First-principles data

| Crystal | Symmetry | Case | Theory | Remark | Result |
|---|---|---|---|---|---|
| Sm3IrIn5 | P-62m | - | PBEsol | - | formation energy from the elements -0.60 eV/atom |
| Ba2NbAs3 | Pnma | - | r²SCAN+rVV10 | - | mean atomic volume 31.5 Å³ per atom |
| TiVGaC | P63mc | neutral C vacancy defect, C-rich | r2SCAN | - | energy of formation 3.20 eV |
| Na2PdPtCuAg | P-1 | - | PBEsol | - | magnetic moment 0.00 μB/atom |
| W7Ge2 | I4/mmm | - | r2SCAN | - | formation energy from the elements 0.05 eV/atom |
| Zr2CO | P4/mmm | - | r2SCAN | - | theoretical density 6.99 g/cm3; energy of cohesion 7.33 eV/atom; Fermi-level density of states 0.358 per eV per atom |
| ordered Mg0.25Hg0.75S | P-43m | - | r²SCAN+rVV10 | - | shear modulus G 14 GPa; Young's modulus (Y) 40 GPa |
| La2HfTe4Se | Pnma | - | r²SCAN+rVV10 | - | shear modulus G 27 GPa; Young's modulus (Y) 70 GPa |
| TiTaWGa | P4/nmm | - | r2SCAN | - | mean atomic volume 16.4 Å³ per atom |
| CaMn7O12 | Im-3 | (110) slab | r2SCAN | - | surface energy 1.19 J/m2 |
| Sm3RhTe2 | C2/m | - | r2SCAN | - | shear modulus G 28 GPa; Young's modulus (Y) 74 GPa |
| AlTiAsO6 | P321 | - | HSE06, of the electrons alone, at long wavelengths | - | refractive index n 2.095; optical birefringence 0.011 |
| Y2Tc3Ir | P63/mmc | - | PBEsol | - | mean atomic volume 17.7 Å³ per atom |
| AgCrO4 | Pnma | - | r²SCAN+U | - | max. atomic moment 0.24 Bohr magnetons; saturation magnetization 0.00 T; E(lowest non-FM order) − E(FM) -10 meV per magnetic atom |
| pyrochlore Gd2Pt2O7 | - | - | BEEF-vdW | - | theoretical density 9.60 g/cm3; energy relative to competing phases -133 meV/atom |
| Fe2MnGa | P4/mmm | - | r2SCAN | - | theoretical density 7.78 g/cm3; energy relative to competing phases 30 meV/atom; energy of cohesion 3.96 eV/atom; Fermi-level density of states 0.57 per eV per atom |
| SrAl2Ge2 | P-3m1 | - | HSE06 | - | computed energy gap 0.00 eV |
| mercury(II) metavanadate | P-1 | scheme: MBD-FI, parts: layers | HSE06+TS (on r²SCAN+rVV10's structures) | - | exfoliation energy per unit area (HSE06+TS-vdW) 42.5 meV/Å² |
| MgTiTeO6 | P321 | - | HSE06 | - | computed direct band gap 4.20 eV; computed band-gap energy (incl. SOC) 4.11 eV |
| Cu2Au7 | P-31m | - | r2SCAN | - | formation energy from the elements 0.00 eV/atom |
| FeAlCrO4 | P4122 | (001) surface | RPBE | on (001), C next to Cr, O to Fe | RPBE energy barrier for dissociative chemisorption of CO2(g) 1.1 eV; RPBE energy barrier for CO2 dissociation from the molecularly adsorbed state 1.18 eV; RPBE transition-state energy for CO2 dissociation 1.10 eV; final-state energy E_FS for CO2 dissociation (adjacent fragments, RPBE) 0.98 eV |
| Nd3NS3 | Pnma | - | r2SCAN | - | formation energy from the elements -2.21 eV/atom |
| La24Cu21Sb32 | R3 | - | r2SCAN | - | magnetic moment 0.00 μB/atom |
| Ti12Mo4N15 | P-3m1 | - | r2SCAN | - | magnetic moment 0.00 μB/atom |